Calculated properties

Crystal  System  Method  Closest approach of the molecule's C to any inhibitor H atom [Å]  Vertical distance of the precursor's Ru above the undisturbed layer's highest heavy atom [Å]  net molecular charge in the adsorbed state (Bader partitioning) [e]
clean (0001) facet of Ru  (benzene)(1,3-cyclohexadiene)ruthenium adsorbed on a full inhibitor layer of bis(dimethylamino)dimethylsilane (bound by SiMe2(NMe2)2 → SiC6H17N2* + ½ H2; 1.9 per nm²), surface cell area 1.57 nm²  r²SCAN+rVV10  2.51  1.6  -0.01